Computed values

DFT-PBEsol gives V3Cr4 (11-20) [R3m, #160] (8.1 Å thick film) a surface energy of 3.26 J/m².
EAM (force field) predicts that CoFe (110) [Pm-3m, #221] (5.9 Å thick film) has a surface energy of 1.76 J/m².
As measured, Ga (Cmce) has a mean surface energy of 0.77 J/m² (293 K). SOGGA gives Ga (110) [Cmcm, #63] (7.9 Å thick film) (remark: doubtful: it includes the strain energy of another functional's geometry) a surface energy of 0.56 J/m².
DFT-PBEsol predicts that the (001) surface of Y4Ga2N [I4/mmm] (7.4 Å film) has a surface energy of 0.79 J/m².
SevenNet-0 (machine-learned potential) predicts that the (010) surface of AgZnGaSe3 [Cm] (8.0 Å film) has a surface energy of 0.22 J/m².
DFT (LDA) gives MoSi2-type OsAl2 (101) (8.9 Å thick film) a surface energy of 2.71 J/m².
DFT-PBEsol predicts that CaSnO3 (11-20) [R-3, #148] (8.3 Å thick film) has a surface energy of 1.22 J/m².
DFT (r2SCAN) gives TaWMo2 (100) [Immm, #71] (11.1 Å thick film) a surface energy of 3.82 J/m².
hybrid DFT (HSE06) predicts that double perovskite Ba2CaReO6 (100) [I4/m, #87] (5.9 Å thick film) (remark: doubtful: it includes the strain energy of another functional's geometry) has a surface energy of 0.89 J/m².
SevenNet-l3i5 (machine-learned potential) predicts that the (110) surface of CaLaYAg [P4mm] (5.1 Å film) has a surface energy of 0.46 J/m².
DFT-PBEsol predicts that the (010) surface of InAlBP3 [Imm2] (7.4 Å film) has a surface energy of 0.77 J/m².
SevenNet-0 (machine-learned potential) gives K2CuO2 (110) [I4/mmm, #139] (10.9 Å thick film) a surface energy of 0.20 J/m².
DFT (r2SCAN) predicts that K2IrO4 (001) [C2/m, #12] (11.6 Å thick film) has a surface energy of 0.42 J/m².
DFT (r2SCAN) predicts that MgYRh (001) [Pnma, #62] (12.7 Å thick film) has a surface energy of 1.26 J/m².
SevenNet-l3i5 (machine-learned potential) gives the (11-20) surface of CdHgO2 [R-3m] (7.0 Å film) a surface energy of 0.37 J/m².
DFT-PBEsol predicts that the (100) surface of Pd5Ag4 [I4/mmm] (4.2 Å film) has a surface energy of 1.74 J/m².
HISS gives Ga5Ge (010) [Cmmm, #65] (17.9 Å thick film) (remark: doubtful: it includes the strain energy of another functional's geometry) a surface energy of 0.61 J/m².
PET-OMat-S+D3(BJ) (machine-learned potential) gives HgZn4S3Se2 (100) [Imm2, #44] (7.9 Å thick film) a surface energy of 0.53 J/m².
PBEsol+SOC predicts that URuB4 (010) [Cmmm, #65] (14.0 Å thick film) (remark: doubtful: it includes the strain energy of another functional's geometry) has a surface energy of 3.16 J/m².
MACE-MPA-0 (machine-learned potential) gives HfOsAs (10-10) [P-62m, #189] (16.9 Å thick film) (remark: doubtful) a surface energy of 1.87 J/m².
EAM (force field) gives AgCu3 (110) [Imma, #74] (7.9 Å thick film) a surface energy of 1.27 J/m².
hybrid DFT (HSE06) gives the (100) surface of SrLaCo [Cmcm] (7.8 Å film) (remark: doubtful: it includes the strain energy of another functional's geometry) a surface energy of 0.27 J/m².
HSEsol predicts that Co2Pd (10-10) [P-62m, #189] (3.9 Å thick film) (remark: doubtful: it includes the strain energy of another functional's geometry) has a surface energy of 1.77 J/m².
DFT (r2SCAN) gives Rh3In (100) [I4/mmm, #139] (3.9 Å thick film) a surface energy of 1.85 J/m².
SevenNet-0 (machine-learned potential) predicts that CaIr2B2 (010) [Fddd, #70] (9.2 Å thick film) has a surface energy of 1.38 J/m².
DFT-PBEsol gives IrPdCuGa (110) [F-43m, #216] (10.6 Å thick film) a surface energy of 1.87 J/m².
r2SCAN+SOC gives CsC2N5 (001) [C2/c, #15] (12.0 Å thick film) (remark: doubtful: it includes the strain energy of another functional's geometry) a surface energy of 0.08 J/m².
MACE-MPA-0 (machine-learned potential) gives MgVGe (100) [P4/nmm, #129] (7.6 Å thick film) a surface energy of 1.33 J/m².
DFT-PBEsol gives NiCu2Al (100) [I4/mmm, #139] (7.0 Å thick film) a surface energy of 2.03 J/m².
r2SCAN+rVV10 predicts that Ba2CdBi2 (100) [Cmc21, #36] (5.0 Å thick film) has a surface energy of 0.66 J/m².
r2SCAN+SOC predicts that SrPd2In (10-10) [P63/mmc, #194] (7.9 Å thick film) (remark: doubtful: it includes the strain energy of another functional's geometry) has a surface energy of 1.12 J/m².
DFT-PBEsol predicts that rhombohedral NdOF (0001) (6.5 Å thick film) has a surface energy of 0.95 J/m².